Compound, Space group, Case, Functional, Remark, Result
beta-silicon nitride, -, "Va_Si defect, charge state -4", DFT-r2SCAN, -, mean Bader charge per atom for 2 Si atoms lying 3.0 Å from the defect center 3.08 e; mean Bader charge per atom for 2 Si atoms lying 3.1 Å from the defect center 3.08 e; mean Bader charge per atom for 2 N atoms lying 3.1 Å from the defect center -2.22 e; mean Bader charge per atom for 2 Si atoms lying 3.3 Å from the defect center 3.08 e; Bader charge on a single Si atom at 3.4 Å from the defect centre 3.08 e
polar orthorhombic (Pca21) HfO2, -, "pinned to the (011) surface mesh of the polar phase at -2% biaxial strain, own lowest-energy film orientation", DFT-PBEsol, not checked against measurements, relative energy with respect to the ferroelectric Pca2_1 film 0.0 meV per formula unit
"SiOCH, modeled as methylated amorphous SiO2 with 2.8 Si-CH3 and 1.4 OH per nm²", -, "reaction Mo(cht)(CO)3 → Mo(cht)(CO)2* + CO (Mo(cht)(CO)3 = tricarbonyl(cycloheptatriene)molybdenum), in-plane cell area 1.45 nm², pressure of the gas 10 Pa", transition-state theory on HSE06-D3(BJ)//r2SCAN+rVV10, r2SCAN+rVV10 missed its lab check on sticking probabilities; one patch of a glass that a learned potential made; the slab may have a lower form; with estimated vibrations, "Arrhenius activation energy for reaction from the adsorbed state (250 °C) 1.76 eV; log10[k(250 °C)/s⁻¹] for the adsorbed precursor state reacting -3.8; log kb (base 10, backward reaction, s⁻¹) at 250 °C 10.7; log10 of the reactive uptake coefficient at 250 °C -14.7"
AlI2* → AlI* + I* on the Al-terminated Al3Ta(110) surface, -, -, rev-vdW-DF2, -, "Al-I bond length in the transition state (breaking bond) 3.56 Å; ν_imag of the transition state (magnitude, slab frozen) 13 cm-1; zero-point energy contribution to the forward activation barrier 0.00 eV"
diamond cubic Si, Fd-3m, "interstitial Ti, in its lowest form at each charge", DFT-r2SCAN, -, "one third of the trace of the isotropic elastic dipole tensor, Tr(P)/3, in the +1 charge state with the Fermi energy at the valence-band edge (positive if the defect expands the lattice) 5.3 eV"
CO(ads) on hex. MoSi2(10-11) (Si-term.), -, -, rev-vdW-DF2, -, adsorption-induced change in zero-point energy 0.07 eV; net QTAIM charge on the adsorbate -0.42 e; adsorption-induced work function change at a coverage of one adsorbate per 1.07 nm² 0.13 eV; highest-frequency harmonic mode of the adsorbate 1910 cm-1
tungsten (W), #229, Se_W defect, RPBE + defect scattering theory, spin-orbit coupling would change it, dilute-limit defect resistivity per at.% 9.59 μΩ cm per at.%
two-atom system of uncharged Rb and Tl in free space, -, "lowest potential curve found, separated-atom asymptote set to zero", scalar-relativistic Hartree-Fock, not checked against measurements, interatomic potential at 0.35 Å 10216.6 eV; interatomic potential at 0.4 Å 7058.6 eV; interatomic potential at 0.45 Å 4969.2 eV; interatomic potential at 0.5 Å 3538.6 eV; interatomic potential at 0.6 Å 1926.8 eV; interatomic potential at 0.7 Å 1135.0 eV
gaseous Co(acac)3⁻, -, "quartet, anion of: tris(acetylacetonato)cobalt", ωB97X-D3(BJ), -, zero point energy (ZPE) 9.176 eV
wurtzite ZnO with Li on 25% of the cation sites and Sc on 25% of the cation sites, -, "stress-free, one quasi-random Zn24Li12Sc12O48 cell", r2SCAN+rVV10, the same calculation in HSE06 missed its lab check, calculated energy band gap (counting any defect levels) 1.95 eV
cubic boron arsenide, #216, "Mg_i defect, in the lowest-energy configuration along its migration path", DFT-HSE06, not checked against measurements, "one third of the trace of the isotropic elastic dipole tensor, Tr(P)/3, in the +2 charge state with the Fermi energy at the valence-band edge (positive if the defect expands the lattice) 15.8 eV"
HF adsorbed on Mo(321) precovered with 7.2 F per nm², -, 1.11 nm² cell, RPBE//rev-vdW-DF2, the same calculation in rev-vdW-DF2 missed its lab check on clean surfaces; an adsorbed state may be short-lived, "adsorption energy E_ads (negative = bound) -0.08 eV; change in adsorbate binding energy from the clean surface (positive = weakened, negative = strengthened) 0.19 eV"
organosilicate glass (SiCOH) with two methyl groups to three Si (modelled as Si27C18O45H54), -, "reaction Si-O + H2 → Si-H + H-O of one molecule with one Si-O bond, at one 1.64 Å bond picked as typical, with the attacked Si bonded to 3 O and 1 C, and the leaving O to 2 Si at an angle of 134° to the bond", rev-vdW-DF2 on r2SCAN+rVV10 geometries, not checked against measurements; the glass is a bond-switching model, encounter complex energy relative to the infinitely separated molecule and glass -0.10 eV
antipolar Pbca ZrO2 co-doped with 3.12% Gd and 3.12% Ga on the cation sublattice and charge-compensated by 1.56% vacancies on the O sublattice, -, "zero stress, one Zr30GdGaO63 special quasirandom structure (SQS)", DFT-PBEsol, not checked against measurements, energy referenced to the polar Pca21 structure -9.8 meV per formula unit
amorphous oxide with a metal composition of In:Ga:Zn = 2:1:2, -, "O atom (bonded to 1 In and 3 Zn; 3.15 Å from the defect) at an O vacancy holding one H (charge +1; as H on metal; the missing O was bonded to 3 In and 1 Zn; nearest metals Zn at 1.8 Å, In at 2.2 Å, In at 2.4 Å, In at 2.6 Å and In at 3.2 Å)", DFT-r2SCAN, "not checked against measurements; a learned potential made the glass; without the cell's charged background, about 0.2 eV higher per unit of positive charge; with the core hole its sign may differ", "ΔEB(O 1s, initial state) with respect to the pristine-film O average 0.24 eV; O 1s binding energy shift in the initial-state approximation, relative to the same atom without the defect 0.09 eV"
CH3NCCH2* → CH3NCCH* + H* on the Al-terminated RuAl(100) surface, -, -, optB88-vdW//rev-vdW-DF2, the same calculation in rev-vdW-DF2 missed its lab check, activation barrier relative to the adsorbed reactant 1.66 eV; apparent activation energy relative to the gas-phase reactant -0.91 eV
the reaction hfac* + H2O2* → Hhfac* + OOH* on Rh(111), -, "Hhfac: hexafluoroacetylacetone (enol), hfac: hexafluoroacetylacetonate", rev-vdW-DF2, -, "O-H bond length in the transition state (breaking bond) 1.32 Å; O–H distance in the transition state, forming bond 1.15 Å; ν_imag of the transition state (magnitude, slab frozen) 729 cm-1; net Bader charge of the adsorbate at the transition state -1.16 e; zero-point energy contribution to the forward activation barrier -0.08 eV"
CH2NH on the Al/Sc-terminated (111) surface of Al3Sc, -, -, detailed balance with unit sticking on optB88-vdW//rev-vdW-DF2, the same calculation in rev-vdW-DF2 missed its lab check on binding energies, lg(k_des/s⁻¹) at T = 200 °C -4.5; lg(k_des/s⁻¹) at T = 300 °C -0.7; lg(k_des/s⁻¹) at T = 400 °C 2.0
"aqueous oxidation of the Si-Ge bond of SiH-Ge at a corner of a ten-atom cage cut from silicon and capped with H, as on a (111) face, with Si elsewhere (a cluster model of SiGe) by HO2⁻", -, "reactants plus 3 explicit H2O, etchant conc. 1 M, multistep oxidative route", LC-ωPBE-D3(BJ)/SMD//B3LYP-D4, this method missed its lab check; the change with temperature is unreliable; ωB97M-V's barriers for Ge and SiGe are far above those from measured etch rates, decadic logarithm of the Eyring–Polanyi rate per bond in s⁻¹ at 80 °C with etchant at 1 mol dm⁻³ -3.1
HfZrO4, Pc, "interstitial H next to interstitial O, polar orthorhombic phase, Hf and Zr in alternate (001) planes, charge 0, spin 1/2, about C1 symmetry, nucleus: Hf with 8 O at 2.10 to 2.64 Å, 2.13 Å from the atom with the most spin", DFT-HSE06, this charge is never the stable one; the isotropic part lacks core polarization, ¹⁷⁷Hf principal hyperfine coupling constant (smallest in magnitude) -10.9 MHz; hafnium-177 hyperfine interaction tensor eigenvalue with the middle absolute value -12.2 MHz; largest-magnitude principal value of the ¹⁷⁷Hf hyperfine tensor -13.3 MHz
Au adatom adsorbed above the outer Se atomic plane of free-standing monolayer Janus 2H-MoSSe, -, -, DFT-HSE06, not checked against measurements, binding energy of the free neutral atom to the sheet (positive if bound) 0.44 eV
gas-phase reaction SiCl3OH → SiCl2O + HCl, -, -, transition-state theory on ωB97M(2)//ωB97M-V with Lindemann falloff, the same calculation in ωB97M-V missed its lab check on main-group rates; the saddle lies below the separated products, base-10 logarithm of the reaction rate constant in s⁻¹ at 300 °C in N2 at 100 Pa -9.8
pristine Co(0001), -, "MoO2Cl2 adsorbed on a full inhibitor layer of 3-hexyne (bound by hexyne → C6H9* + ½ H2; 3.4 per nm²), 1.47 nm² periodic slab model", transition-state theory on r2SCAN+rVV10, not checked against measurements; with estimated vibrations, kB T² d ln k_des/dT for molecular desorption at 400 °C 0.71 eV; log10 of the pre-exponential factor for molecular desorption in s⁻¹ at 400 °C 17.2; log10 of the first-order rate constant for molecular desorption in s⁻¹ at 250 °C 10.3; log10 of the first-order rate constant for molecular desorption in s⁻¹ at 400 °C 11.9; log10 of the first-order rate constant for molecular desorption in s⁻¹ at 550 °C 12.8
gaseous ZrCp(NH2)2, -, name: diamido(cyclopentadienyl)zirconium, ωB97M-V without VV10//ωB97X-D3(BJ), -, molecular dipole moment 0.33 D
SrAg, Pnma, "r2SCAN structure, axes b < c < a", r2SCAN + SOC + Boltzmann transport with a constant mean free path, the same calculation in r2SCAN missed its lab check, "effective carrier density derived from the magnitude of the averaged Hall coefficient at 295 K 9.20 ×10²² cm⁻³; μ_Hall/ℓ (T = 295 K, MFP ℓ in nm) 0.306 cm²/Vs"
SF4 on clean α-Al2O3(0001), -, "coverage 0.73 per nm², reacted: split into SF3 (on O) and F (on Al), 1 S-F bond opened", rev-vdW-DF2//r2SCAN+rVV10, not checked against measurements; other products may be lower, "energy of reactive adsorption from the gas phase, negative for exothermic adsorption -1.82 eV"
"2L BN (parallel, Ab/Bc)", -, "with +4% biaxial strain applied, stacking notation starts at the bottom, capitals mark anions", r2SCAN+rVV10, not checked against measurements, valence band edge Ev(K) relative to the vacuum above the top surface -6.096 eV; layer 1 contribution to the VBM (layers counted from the bottom) 100 %; layer 2 contribution to the VBM (layers counted from the bottom) 0.00 %; conduction band minimum at M relative to the top vacuum level -1.243 eV; CBM weight on layer 1 from the bottom 35 %; CBM weight on layer 2 from the bottom 65 %
single Ir adatom on a bilayer of Cu adopting the in-plane lattice of Ir(111), -, -, transition-state theory on r2SCAN+rVV10, "not checked against measurements; the adatom is metastable, as it's lower once it enters or rearranges the surface; it's partly embedded in the top layer; the program warned about an electronic state; the added element's arrangement is assumed; the prefactor is assumed, and may be tenfold off", hop frequency per pathway in the easiest direction at 25 °C 54000 s⁻¹; hop frequency per pathway in the easiest direction at 100 °C 2.8e+06 s⁻¹; hop frequency per pathway in the easiest direction at 250 °C 2.8e+08 s⁻¹; hop frequency per pathway in the easiest direction at 400 °C 3.8e+09 s⁻¹
NH3-induced splitting of Si(OSiH3)2F-OSiH3 (SiO2 model cluster) at its Si–O bond under aqueous conditions, -, "3 additional explicit water molecules, 1 M etchant, associative mechanism", ωB97M-V/SMD//B3LYP-D4, this method missed its lab check; the change with temperature is unreliable, "overall free-energy barrier ΔG‡ (80 °C, largest climb from the reactants or any earlier minimum) 93.3 kJ/mol; decadic logarithm of the Eyring–Polanyi rate per bond in s⁻¹ at 80 °C with etchant at 1 mol dm⁻³ -0.9"
gas-phase reaction [ScBr3]2 → 2 ScBr3, -, -, a collision-limit estimate on ωB97M(2)//PBE0-D3(BJ), not checked against measurements, "maximum possible log10 k∞ at 200 °C, k∞ in s⁻¹ -3.3; maximum possible log10 k∞ at 300 °C, k∞ in s⁻¹ 0.6; maximum possible log10 k∞ at 400 °C, k∞ in s⁻¹ 3.3"
bare Cu(111), -, "reaction Hf(NMe2)4 → C8H23HfN4* + H* (by C-H scission; Hf(NMe2)4 = tetrakis(dimethylamido)hafnium) at a full inhibitor layer of ethanol (bound by EtOH → C2H5O* + ½ H2; 4.7 per nm²), less one molecule per cell,, 1.48 nm² cell, gas at 10 Pa", transition-state theory on r2SCAN+rVV10, "not checked against measurements; assumes that the H is carried off; from a constrained structure, not a true saddle; the inhibitors move aside, over an unknown barrier; with estimated vibrations", "lg(r_net / s⁻¹) per site, competing pathways excluded, T = 150 °C -10.5; lg(r_net / s⁻¹) per site, competing pathways excluded, T = 250 °C -9.5; lg(r_net / s⁻¹) per site, competing pathways excluded, T = 350 °C -8.8"
SiO2 on strained Si0.5Ge0.5(001) lattice-matched in plane to Si, -, "Si atom (bonded to 2 O at 1.67 Å, 1 B at 1.94 Å and 1 Ge at 2.42 Å; bonded to the added B; 0.5 Å into the amorphous SiO2 from the interface) at a Si dangling bond (backed by two Si and one Ge, a centre of the Pb family) with B in place of the Si (charge -1; spin moment 1 μB; 1.1 Å into the Si0.5Ge0.5 from the interface) in a stack", HSE06 ΔSCF, atoms' shifts narrowly missed their lab check; one small model of the interface; the alloy is an ordered stand-in; the mean of any spin-split line; the frozen core made Si's shifts 12% too large in test molecules; includes this model's interface dipole, Si 2p XPS chemical shift relative to the average binding energy inside defect-free Si0.5Ge0.5 1.05 eV